At the HSE06 hybrid DFT level, KCoF₃ (#123) shows a net magnetic moment of 0.00 μB/atom.
At the PBEsol+U level, CrF₃ (#167) (biaxially strained by +1.2% in the (0001) plane) shows a net magnetic moment of 0.75 μB/atom.
At the DFT-LDA level, HfCrN₂ (#123) shows a net magnetic moment of 0.69 μB/atom.
According to vdW-DF-C09, Fe₂Co₂N (#123) has a net magnetic moment of 1.55 μB/atom.
At the DFT (PBE) level, MgNi₆P₄ (#187) shows a net magnetic moment of 0.00 μB/atom.
At the PBE+D3(BJ) level, WReSSe3 (P3m1) shows a net magnetic moment of 0.05 μB/atom.
According to DFT (PBEsol), ordered MnS₀.₅Se₀.₅ (#166) (biaxially strained by +3% in the (0001) plane) has a net magnetic moment of 0.00 μB/atom.
According to DFT (PBEsol), SrFeNO₂ (#123) has a net magnetic moment of 0.43 μB/atom.
At the PBE+D3 level, Cd₃CuO₄ (#12) shows a net magnetic moment of 0.13 μB/atom.
At the optB86b-vdW level, a two-dimensional structure of VNbS₄ (both in-plane lattice constants changed by +1%) shows a net magnetic moment of 0.20 μB/atom.
At the revPBE level, MnCoNi₂ (#47) ([100] axis strained uniaxially by -3.6%) shows a net magnetic moment of 0.00 μB/atom.
According to PBE+U, Ca₃MnRhO₆ (#15) has a net magnetic moment of 0.00 μB/atom.
At the DFT (PBEsol) level, MnCo₃PbSi₃ (#146) shows a net magnetic moment of 0.26 μB/atom.
At the LAK level, VO₂ (#87) (under 15 GPa) shows a net magnetic moment of 0.33 μB/atom.
At the r2SCAN meta-GGA level, BaGd (#221) (biaxially strained by +2% in the (001) plane) shows a net magnetic moment of 4.03 μB/atom.
According to DFT-LDA, Mo₂VReS₈ (#187) has a net magnetic moment of 0.00 μB/atom.
At the DFT-LDA level, Fe₂PtNi (#10) shows a net magnetic moment of 1.55 μB/atom.
At the DFT-LDA level, Ir4CoCu4Al7 (Cmm2) (-1.5% biaxial strain in the (100) plane) shows a net magnetic moment of 0.12 μB/atom.
According to DFT (PBE), TaNbMnNi5 (P21/m) has a net magnetic moment of 0.33 μB/atom.
At the DFT-LDA level, Fe₇Ni (#12) (+2% (001) biaxial strain, out-of-plane dimension fixed) shows a net magnetic moment of 1.92 μB/atom.
At the DFT (PBE) level, a two-dimensional structure of GeCrTe₃ (both in-plane lattice constants changed by +2%) shows a net magnetic moment of 0.60 μB/atom.
At the HSE06 hybrid DFT level, WVS₃Se (#156) shows a net magnetic moment of 0.17 μB/atom.
According to DFT (PBE), Tl2Pb2CrO6 (I4/mmm) has a net magnetic moment of 0.12 μB/atom.
At the DFT (PBEsol) level, cubic SrRuO₃ (#221) shows a net magnetic moment of 0.29 μB/atom. In experiments on SrRuO3 (GdFeO3-type orthorhombic perovskite, Pnma), the saturation moment per atom is 0.32 μB (approximate).